First-principles data

Task: estimate the PET-OMAD-S (machine-learned potential) result for YAu2Si2 in I4/mmm (remark: without LO-TO splitting).
Answer: highest-frequency Γ mode without LO–TO splitting 495 1/cm

Q: What does SevenNet-0 (machine-learned potential) give for MnIn in P6/mmm (+1% uniaxial strain along [11-20]) (remark: without LO-TO splitting)?
A: The highest-frequency Γ mode without LO–TO splitting is 240 1/cm.